Computed values

compound, symmetry, functional, atomic volume [A^3/atom]
RuNi₃Si₈, Cmmm, GFN1-xTB (tight binding), 15